the aqueous cleavage of the Si-N bond of Si(NHSiH3)2(OH)-NHSiH3 (a cluster model of silicon nitride) by water (helped by HF), 3 further explicit waters, etchant at 1 mol/L, associative path by PBE0-D3(BJ)/SMD//B3LYP-D4 (remark: this method missed its lab check; the change with temperature is unreliable; ωB97M-V's Si-N barriers are far below those from measured etch rates) => log10 of the Eyring rate per bond in s⁻¹ (80 °C, 1 mol/L of etchant) 1.2
non-crystalline Ga-Zn oxide of metal composition Ga:Zn = 1:1, 12 O atoms (those within 4 Å of the defect) at an O vacancy holding one H (charge -1; as H on metal; the missing O was bonded to 2 Ga and 2 Zn; nearest metals Zn at 1.9 Å, Ga at 2.1 Å, Ga at 2.1 Å, Zn at 2.2 Å and Zn at 3.2 Å) by r2SCAN (remark: not checked against measurements; a learned potential made the glass; metals trap two of the electrons, and in HSE06 such forms are almost never as stable as charge +1; without the cell's charged background, about 0.2 eV higher per unit of positive charge) => mean initial-state O 1s binding-energy shift (relative to the same atoms without the defect) -0.18 eV